Simulation summary

formula	case	functional	remark	result
the gas-phase protolysis TaI5 + HN(CH3)2 → Ta(N(CH3)2)I4 + HI	-	transition-state theory with Eckart tunneling on ωB97M-V//ωB97X-D3(BJ)	this method missed its lab check on rates; part of the path wasn't followed, so the barrier may be higher	log10 per-collision reaction probability (HPL, 100 °C) -8.4; log10 per-collision reaction probability (HPL, 200 °C) -7.9; log10 per-collision reaction probability (HPL, 300 °C) -7.6; log10 per-collision reaction probability (HPL, 400 °C) -7.3
protonolysis channel of the gas-phase AlH(CH3)2 + (CH3)3CNH2 reaction leading to Al((CH3)3CNH)(CH3)2 + H2	-	transition-state theory with Eckart tunneling on ωB97M-V//ωB97X-D3(BJ)	this method missed its lab check on rates	log10 per-collision reaction probability (HPL, 100 °C) -6.4; log10 per-collision reaction probability (HPL, 200 °C) -6.4; log10 per-collision reaction probability (HPL, 300 °C) -6.3; log10 per-collision reaction probability (HPL, 400 °C) -6.2
gas-phase reaction Hf(CH3O)(MeCp)2(CH3) + SiH(NH2)3 → HfH(CH3O)(MeCp)(CH3) + Si(NH2)3(cyclo[C(CH3)CHCHCHCH])	second reactant: a molecular model of a hydride on nitride; surface modeled: silicon nitride	transition-state theory with Eckart tunneling on ωB97M-V//ωB97X-D3(BJ)	not checked against measurements; another of the model's groups binds in the highest saddle, which may lie too low	log10 per-collision reaction probability (HPL, 100 °C) -30.5; log10 per-collision reaction probability (HPL, 200 °C) -25.7; log10 per-collision reaction probability (HPL, 300 °C) -22.5; log10 per-collision reaction probability (HPL, 400 °C) -20.3
IrF6 + H2O2 → Ir(OOH)F5 + HF (gas-phase protonolysis)	-	transition-state theory with Eckart tunneling on ωB97M-V//ωB97X-D3(BJ)	this method missed its lab check on rates; needs a change of spin, so may be far slower; overstated, as the saddle lies below the reactants; strong spin-orbit coupling is left out	log10(k/k_coll) at 100 °C, quartet path, high-pressure limit -1.9; log10(k/k_coll) at 200 °C, quartet path, high-pressure limit -2.2; log10(k/k_coll) at 300 °C, quartet path, high-pressure limit -2.3; log10(k/k_coll) at 400 °C, quartet path, high-pressure limit -2.3
the gas-phase protolysis WH2Cp2 + CH3SH → WH(CH3S)Cp2 + H2	-	transition-state theory with Eckart tunneling on ωB97M-V//ωB97X-D3(BJ)	this method missed its lab check on rates	log10 per-collision reaction probability (HPL, 100 °C) -33.8; log10 per-collision reaction probability (HPL, 200 °C) -27.7; log10 per-collision reaction probability (HPL, 300 °C) -23.6; log10 per-collision reaction probability (HPL, 400 °C) -20.8
the gas-phase oxidative addition Ru(CH2CHCH2)2 + Si2H6 → Ru(CH2CHCH2)2(SiH3)2	-	transition-state theory with Eckart tunneling on ωB97M-V//ωB97X-D3(BJ)	this method missed its lab check on rates; in ωB97M-V at 300 °C it's limited by collisions, so only an upper bound; overstated, as the saddle lies below the reactants; may be far slower at low pressure	log10 per-collision reaction probability (HPL, 100 °C) 0.0; log10 per-collision reaction probability (HPL, 200 °C) 0.0; log10 per-collision reaction probability (HPL, 300 °C) 0.0; log10 per-collision reaction probability (HPL, 400 °C) 0.0
Rh(CH2CHCH2)(CO)2 + CH3CH2OH → Rh(CH3CH2O)(CO)2 + CH3CHCH2 (gas-phase protonolysis)	-	transition-state theory with Eckart tunneling on ωB97M-V//ωB97X-D3(BJ)	this method missed its lab check on rates	log10 per-collision reaction probability (HPL, 100 °C) -14.4; log10 per-collision reaction probability (HPL, 200 °C) -12.6; log10 per-collision reaction probability (HPL, 300 °C) -11.5; log10 per-collision reaction probability (HPL, 400 °C) -10.6
gas-phase abstraction Ti(CH3CH(CH3)O)4 + H → Ti(CH3CH(CH3)O)3(CH3C(CH3)O) + H2	-	transition-state theory with Eckart tunneling on ωB97M-V//ωB97X-D3(BJ)	not checked against measurements	log10 per-collision reaction probability (HPL, 100 °C) -3.7; log10 per-collision reaction probability (HPL, 200 °C) -3.4; log10 per-collision reaction probability (HPL, 300 °C) -3.1; log10 per-collision reaction probability (HPL, 400 °C) -3.0
gas-phase ligand exchange Pt(CH3)3Cp + GeH4 → PtH(CH3)2Cp + GeH3CH3	-	transition-state theory with Eckart tunneling on ωB97M-V//ωB97X-D3(BJ)	not checked against measurements; part of the path wasn't followed, so the barrier may be higher	log10 per-collision reaction probability (HPL, 100 °C) -27.9; log10 per-collision reaction probability (HPL, 200 °C) -23.0; log10 per-collision reaction probability (HPL, 300 °C) -19.8; log10 per-collision reaction probability (HPL, 400 °C) -17.5
protolysis of Sn(N(CH3)2)4 by N2H4 in the gas phase, giving Sn(N(CH3)2)3(NH2NH) and HN(CH3)2	-	transition-state theory with Eckart tunneling on ωB97M-V//ωB97X-D3(BJ)	this method missed its lab check on rates	log10 per-collision reaction probability (HPL, 100 °C) -10.1; log10 per-collision reaction probability (HPL, 200 °C) -9.1; log10 per-collision reaction probability (HPL, 300 °C) -8.4; log10 per-collision reaction probability (HPL, 400 °C) -7.9
gas-phase ligand exchange between RuOF4 and BCl3 to form RuOClF3 and BCl2F	-	transition-state theory with Eckart tunneling on ωB97M-V//ωB97X-D3(BJ)	not checked against measurements; part of the path wasn't followed, so the barrier may be higher	log10 per-collision reaction probability (HPL, 100 °C) -7.8; log10 per-collision reaction probability (HPL, 200 °C) -7.2; log10 per-collision reaction probability (HPL, 300 °C) -6.8; log10 per-collision reaction probability (HPL, 400 °C) -6.5
the gas-phase protolysis B(CH3)(OH)2 + H2O → B(OH)3 + CH4	-	transition-state theory with Eckart tunneling on ωB97M-V//ωB97X-D3(BJ)	this method missed its lab check on rates	log10 per-collision reaction probability (HPL, 100 °C) -24.8; log10 per-collision reaction probability (HPL, 200 °C) -20.6; log10 per-collision reaction probability (HPL, 300 °C) -17.8; log10 per-collision reaction probability (HPL, 400 °C) -15.7
silyl-transfer reaction NbCl5 + Si2Cl6 → Nb(SiCl3)Cl4 + SiCl4 in the gas phase	-	transition-state theory with Eckart tunneling on ωB97M-V//ωB97X-D3(BJ)	not checked against measurements	log10 per-collision reaction probability (HPL, 100 °C) -29.9; log10 per-collision reaction probability (HPL, 200 °C) -24.9; log10 per-collision reaction probability (HPL, 300 °C) -21.6; log10 per-collision reaction probability (HPL, 400 °C) -19.3
TaBr4Cl + HCl → TaBr3Cl2 + HBr (gas-phase protonolysis)	-	transition-state theory with Eckart tunneling on ωB97M-V//ωB97X-D3(BJ)	this method missed its lab check on rates	log10 per-collision reaction probability (HPL, 100 °C) -6.7; log10 per-collision reaction probability (HPL, 200 °C) -6.1; log10 per-collision reaction probability (HPL, 300 °C) -5.7; log10 per-collision reaction probability (HPL, 400 °C) -5.4
WCl5 + PH3 → W(PH2)Cl4 + HCl (gas-phase protonolysis)	-	transition-state theory with Eckart tunneling on ωB97M-V//ωB97X-D3(BJ)	this method missed its lab check on rates; strong spin-orbit coupling is left out	log10 per-collision reaction probability (HPL, 100 °C) -14.4; log10 per-collision reaction probability (HPL, 200 °C) -12.3; log10 per-collision reaction probability (HPL, 300 °C) -10.8; log10 per-collision reaction probability (HPL, 400 °C) -9.8
the gas-phase ligand exchange SiHCl2CH3 + Al(CH3)3 → SiHCl(CH3)2 + Al(CH3)2Cl	-	transition-state theory with Eckart tunneling on ωB97M-V//ωB97X-D3(BJ)	not checked against measurements	log10 per-collision reaction probability (HPL, 100 °C) -16.3; log10 per-collision reaction probability (HPL, 200 °C) -14.2; log10 per-collision reaction probability (HPL, 300 °C) -12.8; log10 per-collision reaction probability (HPL, 400 °C) -11.8
the gas-phase abstraction Pt(acac)2 + O → Pt(CH3C(O)CHC(CH2)O)(acac) + OH	acac: acetylacetonate	transition-state theory with Eckart tunneling on ωB97M-V//ωB97X-D3(BJ)	not checked against measurements	log10 per-collision reaction probability (HPL, 100 °C) -4.8; log10 per-collision reaction probability (HPL, 200 °C) -4.4; log10 per-collision reaction probability (HPL, 300 °C) -4.0; log10 per-collision reaction probability (HPL, 400 °C) -3.8
WBr5 + CH3CH2OH → W(CH3CH2O)Br4 + HBr (gas-phase protonolysis)	-	transition-state theory with Eckart tunneling on ωB97M-V//ωB97X-D3(BJ)	this method missed its lab check on rates; strong spin-orbit coupling is left out	log10 per-collision reaction probability (HPL, 100 °C) -4.5; log10 per-collision reaction probability (HPL, 200 °C) -4.9; log10 per-collision reaction probability (HPL, 300 °C) -5.0; log10 per-collision reaction probability (HPL, 400 °C) -5.1
gas-phase abstraction pathway from Pt(CH3)2(CO)2 + NH2 to Pt(CH2)(CH3)(CO)2 + NH3	-	transition-state theory with Eckart tunneling on ωB97M-V//ωB97X-D3(BJ)	not checked against measurements	log10 per-collision reaction probability (HPL, 100 °C) -7.3; log10 per-collision reaction probability (HPL, 200 °C) -6.8; log10 per-collision reaction probability (HPL, 300 °C) -6.4; log10 per-collision reaction probability (HPL, 400 °C) -6.0
gas-phase abstraction Mo((CH3)3CN)2Cl2 + CH3 → Mo((CH3)3CN)2Cl + CH3Cl	-	transition-state theory with Eckart tunneling on ωB97M-V//ωB97X-D3(BJ)	not checked against measurements	log10 per-collision reaction probability (HPL, 100 °C) -16.0; log10 per-collision reaction probability (HPL, 200 °C) -13.5; log10 per-collision reaction probability (HPL, 300 °C) -11.8; log10 per-collision reaction probability (HPL, 400 °C) -10.6
the gas-phase protolysis WCl6 + (CH3)3CNH2 → W((CH3)3CNH)Cl5 + HCl	-	transition-state theory with Eckart tunneling on ωB97M-V//ωB97X-D3(BJ)	this method missed its lab check on rates	log10 per-collision reaction probability (HPL, 100 °C) -17.5; log10 per-collision reaction probability (HPL, 200 °C) -15.0; log10 per-collision reaction probability (HPL, 300 °C) -13.4; log10 per-collision reaction probability (HPL, 400 °C) -12.3
the gas-phase ligand exchange YCl3 + SiH2Cl2 → YHCl2 + SiHCl3	-	transition-state theory with Eckart tunneling on ωB97M-V//ωB97X-D3(BJ)	not checked against measurements; in ωB97M-V at 300 °C it's limited by the products' separation, so only an upper bound	log10 per-collision reaction probability (HPL, 100 °C) -18.2; log10 per-collision reaction probability (HPL, 200 °C) -14.2; log10 per-collision reaction probability (HPL, 300 °C) -11.6; log10 per-collision reaction probability (HPL, 400 °C) -9.7
the gas-phase protolysis SiBr2(OH)2 + H2O → SiBr(OH)3 + HBr	-	transition-state theory with Eckart tunneling on ωB97M-V//ωB97X-D3(BJ)	this method missed its lab check on rates; part of the path wasn't followed, so the barrier may be higher	log10 per-collision reaction probability (HPL, 100 °C) -12.2; log10 per-collision reaction probability (HPL, 200 °C) -10.8; log10 per-collision reaction probability (HPL, 300 °C) -9.8; log10 per-collision reaction probability (HPL, 400 °C) -9.1
gas-phase protolysis MnCp2 + CH3OH → Mn(CH3O)Cp + CpH	-	transition-state theory with Eckart tunneling on ωB97M-V//ωB97X-D3(BJ)	this method missed its lab check on rates; a ground state's spin is unsure	log10 per-collision reaction probability (HPL, 100 °C) -9.2; log10 per-collision reaction probability (HPL, 200 °C) -8.2; log10 per-collision reaction probability (HPL, 300 °C) -7.6; log10 per-collision reaction probability (HPL, 400 °C) -7.1